single Mo adatom on the W(110) surface alloy with 25 at.% Cr in the outermost layer | DFT (PBEsol) (remark: the added element's arrangement is assumed) | minimum adatom–W distance at the TS of the lowest-barrier hop: 2.36 Å | saddle-point height over the outermost atom of the clean surface, lowest-energy hopping path: 1.87 Å | Bader charge at the saddle point of the lowest-barrier hop: -0.05 e | adatom local spin magnetic moment, magnitude, by Hirshfeld analysis at the saddle of the minimum-barrier hop: 0.00 μB
SF$_{6}$/bixbyite-Y$_{2}$O$_{3}$(111) (clean surface), molecular adsorption, coverage 0.52 nm⁻² | HSE06-D3//r2SCAN+rVV10 (remark: not checked against measurements; at best metastable, as a reacted form is lower in r2SCAN+rVV10) | E$_{ad}$ (negative values indicate attraction to the surface): -0.45 eV
amorphous InGaZnO_x (In/Ga/Zn molar ratio 5/1/6), O atom (neighbours Zn at 2.12 Å (which has 4 O), In at 2.13 Å (5 O), In at 2.16 Å (5 O), Zn at 2.17 Å (5 O); 2.27 Å from the defect) at an O vacancy (charge +2; the missing O was bonded to 1 In and 3 Zn; nearest metals Zn at 2.0 Å, In at 2.3 Å, Zn at 2.4 Å, Zn at 2.5 Å and In at 3.6 Å) | r2SCAN with half a core hole (remark: such values missed their lab check; a learned potential made the glass) | O K-edge NEXAFS onset shift referenced to the same atom without the defect: -0.38 eV | shift in the center of gravity of the O K-edge absorption relative to the same atom without the defect: -0.19 eV
amorphous InGaZnO4 (cooled at 3 K/ps), O atom (bonded to 4 Zn; 3.95 Å from the defect) at an O vacancy (charge +2; the missing O was bonded to 2 In, 1 Ga and 1 Zn; nearest metals In at 2.0 Å, Zn at 2.1 Å, Ga at 2.3 Å, In at 2.8 Å and In at 2.8 Å) | LAK on r2SCAN geometries (remark: such values missed their lab check; a learned potential made the glass; includes a lasting rearrangement of the glass) | ¹⁷O quadrupole coupling constant (C_Q): 1.43 MHz
isolated system of one neutral scandium atom and one neutral rhodium atom, lowest electronic state found, head-on collision, vs. center-of-mass energy | scalar-relativistic CCSD(T) (remark: not checked against measurements) | minimum approach distance at an energy of 1 eV: 1.536 Å | minimum approach distance at an energy of 3 eV: 1.491 Å | minimum approach distance at an energy of 10 eV: 1.385 Å | minimum approach distance at an energy of 30 eV: 1.228 Å | minimum approach distance at an energy of 100 eV: 1.007 Å | minimum approach distance at an energy of 300 eV: 0.801 Å
dissociation of adsorbed HCN into CN* and H* on Si-terminated NiSi$_{2}$(111) | optB88-vdW//rev-vdW-DF2 (remark: not checked against measurements) | surface reaction energy ΔE, each adsorbate in its own cell: -0.12 eV
α-Al$_{2}$O$_{3}$, $\mathrm{Cu_{i}}$ defect | HSE06 hybrid DFT (remark: a further charge may be stable; a lower state may be missing; the carriers may be the host's own; a charge may not be stable; this method missed its lab check) | lowest charge state that is stable: -1 e
amorphous InGaZnO_x (In/Ga/Zn molar ratio 3/1/2), In atom (bonded to 7 O; 3.87 Å from the defect) at an O vacancy (charge +2; the missing O was bonded to 2 In and 2 Zn; nearest metals Zn at 1.9 Å, In at 2.2 Å, In at 2.3 Å, Zn at 2.5 Å and In at 3.6 Å) | r2SCAN meta-GGA (remark: such values missed their lab check, which had only other elements; a learned potential made the glass) | nuclear quadrupole interaction constant C_Q(¹¹⁵In): -259 MHz | quadrupole asymmetry parameter η: 0.38
aqueous conversion of [Ti(C2H5O2)(OH)3] (distorted trigonal bipyramidal, singlet, ligand bound by 1 alcohol O and 1 alcohol OH, protonated at coordinated alcohol O) to [Ti(C2H5O2)(OH)3(H2O)] (octahedral, singlet, ligand bound by 1 alcohol O and 1 alcohol OH, protonated at coordinated alcohol O), balanced by liquid water; ligand, in any protonation state: ethylene glycol | ωB97M-V/SMD//B3LYP-D4 with no outer waters (remark: not checked against measurements) | Gibbs energy change under standard-state conditions at 25 °C: 16.0 kJ/mol
pristine Cu(111), reaction AlMe2(OiPr) → AlMe(OiPr)* + Me* (AlMe2(OiPr) = isopropoxodimethylaluminium) at a full inhibitor layer of acetylacetone (enol) (bound by Hacac → C5H7O2* + ½ H2; 2.7 per nm²), less one molecule per cell,, 1.48 nm² slab cell, gas phase at 10 Pa | transition-state theory on optB88-vdW//r2SCAN+rVV10 (remark: not checked against measurements; a lower path may exist; from a constrained structure, not a true saddle; the inhibitors move aside, over an unknown barrier; the product can fall back, so it assumes a further step that takes 1 s; with estimated vibrations) | common logarithm of the net per-site reaction rate in s⁻¹ at 150 °C, competition from other reactions ignored: -10.3 | common logarithm of the net per-site reaction rate in s⁻¹ at 250 °C, competition from other reactions ignored: -8.3 | common logarithm of the net per-site reaction rate in s⁻¹ at 350 °C, competition from other reactions ignored: -7.2
gaseous Sn(NEtMe)2, name: bis(ethylmethylamido)tin | PBE0-D3(BJ)//ωB97X-D3(BJ) (remark: not checked against measurements) | vertical ionization energy: 7.13 eV | first adiabatic ionization energy: 6.84 eV | vertical electron affinity: 0.15 eV | electron affinity E(optimized neutral) − E(optimized anion): 0.50 eV | VDE of the anion: 0.74 eV
HfO$_{2}$:Sn (6.25 cat%) in the monoclinic P21/c phase, lattice-matched to the polar phase's (111) plane under +2% biaxial strain, own minimum-energy orientation, cation disorder from a single Hf$_{30}$Sn$_{2}$O$_{64}$ SQS | r2SCAN meta-GGA (remark: not checked against measurements) | pseudocubic short-axis length: 4.950 Å | middle pseudocubic lattice parameter: 5.124 Å | largest pseudocubic lattice parameter: 5.304 Å
α-cristobalite SiO2(101) with 4.9 single silanols per nm², band of the O-H stretch of OH bonded to Si (2 modes per cell) at the reacting site before the step O-H* + SiMe2(NMe2)2 → O-SiMe2(NMe2)* + HNMe2, 1.6 nm² cell | rev-vdW-DF2 (remark: such values missed their lab check in r2SCAN+rVV10) | harmonic vibrational frequency (intensity-weighted average): 3622 cm⁻¹
β-Si$_{3}$N$_{4}$, $\mathrm{C_{Si}}$-$\mathrm{H_{i}}$ pair, total magnetization (μB): 1 for q = -2, 0 for q = -3, metastable minimum for q = -3 | HISS (remark: it has rearranged away from the named sites; one charge is never the lowest (negative U)) | mass-weighted displacement ΔQ between charge states -2 and -3: 2.23 amu^½ Å | largest shift in atomic position between the relaxed -2 and -3 charge states: 0.33 Å
tetragonal Ga$_{10}$NiLa$_{2}$ [I4/mmm], r2SCAN-relaxed structure | r2SCAN + SOC + Boltzmann transport with a constant mean free path (remark: the same calculation in r2SCAN missed its lab check; so anisotropic that a polycrystal's value can lie far from the mean) | 295 K Hall concentration (unsigned, from the mean Hall coefficient): 0.600 ×10²² cm⁻³ | μ$_{H}$/λ at 295 K (mean free path λ in nm): 3.56 cm2/V·s
polar orthorhombic (Pca21) Hf0.5Zr0.5O2 with Ti on 12.5% of the cation sites, stress-free, one quasi-random Hf14Zr14Ti4O64 cell | r2SCAN+rVV10 (remark: not checked against measurements) | lattice parameter a: 5.236 Å | lattice parameter b: 4.996 Å | lattice constant c: 5.036 Å
one more CH$_{3}$ adsorbate on a Mo(110) slab preloaded with 7.1 CH$_{3}$ per nm², surface cell area 1.12 nm² | RPBE//rev-vdW-DF2 (remark: the same calculation in rev-vdW-DF2 missed its lab check on clean surfaces) | adsorption energy, with more negative values meaning stronger binding: -1.05 eV | adsorption energy relative to that on the clean surface (positive = destabilized): 0.99 eV
a-HfO$_{2}$/a-SiO$_{2}$ stack, Si atom (bonded to 4 O at 1.61 to 1.64 Å; 5.6 Å from the defect's centre; 5.3 Å into the amorphous SiO2 from the interface) at interstitial H (charge -1; 3.0 Å into the amorphous SiO2 from the interface) in a stack | HSE06 hybrid DFT (remark: one small model of the interface; includes a wider rearrangement of the stack) | Si IAO charge (ground state): 1.82 e
strontium-doped Hf$_{0.5}$Zr$_{0.5}$O$_{2}$, monoclinic P21/c polymorph, 3.12% cation-site substitution, 1.56% of O sites vacant as compensation, lattice-matched to the polar phase's (111) plane under +1% biaxial strain, own minimum-energy orientation, cation disorder from a single Zr$_{16}$Hf$_{15}$SrO$_{63}$ SQS | r2SCAN+rVV10 | mean Sr charge state from Bader partitioning, positive for electron loss: 1.59 e | mean Hf charge state from Bader partitioning, positive for electron loss: 2.71 e | mean Zr charge state from Bader partitioning, positive for electron loss: 2.67 e | mean O charge state from Bader partitioning, positive for electron loss: -1.35 e
otherwise H-terminated Si(001)-(2×1), reaction Cl* + H* → HCl(g) (recombinative desorption) at facing atoms of two dimer rows (Si-Cl and Ge-H), 2.36 nm² surface cell | r2SCAN+rVV10 (remark: not checked against measurements; a state with two lone dangling bonds may have a lower, spin-polarized form) | ΔE$_{rxn}$ (separated products): 2.90 eV
aqueous [GeF4(OH)(H2O)]⁻, octahedral, singlet | B3LYP-D4/C-PCM with no outer waters | shortest germanium–fluorine bond length: 1.812 Å | longest bonded Ge–F distance: 1.831 Å | Ge–O$_{OH}$ distance: 1.827 Å | Ge–O(H2O) bond length: 2.123 Å
gaseous ScCp⁺, doublet, cation of: (cyclopentadienyl)scandium | ωB97X-D3(BJ) | energy of zero-point vibrations: 2.281 eV
gas-phase dissociative ionization e⁻ + Zr(NHMe)(OMe)3 → Zr(OMe)3 + NHMe⁺ (rearranged) + 2 e⁻ | ωB97M-V//ωB97X-D3(BJ) (remark: not checked against measurements) | E$_{th}$ (thermochemical, 0 K): 9.80 eV
amorphous InGaZnO_x (In/Ga/Zn molar ratio 2/1/1), O atom (of a hydroxyl; neighbours In at 2.16 Å (which has 5 O), In at 2.22 Å (6 O); H at 0.980 Å; 0.98 Å from the defect) at interstitial H (charge +1; as a hydroxyl; nearest metals Zn at 2.5 Å, In at 2.6 Å, In at 2.7 Å, In at 2.9 Å and In at 3.2 Å), convolved with a 1 eV broadening function, energies calibrated on the observed peak of ZnO | r2SCAN with half a core hole (remark: such values missed their lab check; a learned potential made the glass) | O K-edge onset energy (σ = 0.25 Mb): 533.05 eV | spectral centroid E$_{c}$ of the oxygen K-edge absorption in the range 528 to 548 eV: 539.51 eV | E$_{peak}$ (O K-edge XAS, peak 1 of 3): 534.9 eV | energy of the 2nd of 3 maxima in the oxygen K-edge X-ray absorption spectrum: 537.8 eV | O K-edge photoabsorption peak location (no. 3 of 3): 541.0 eV